Simulation summary

B at a Σ = 13 (431)[-111] symmetric tilt GB in body-centred cubic Mo, Γ = 1/1.01 atoms/nm² by PBEsol (remark: the same calculation in r2SCAN missed its lab check) → segregation energy at the most stable site, relative to an interstitial site in bulk Mo (negative = favorable segregation) -2.59 eV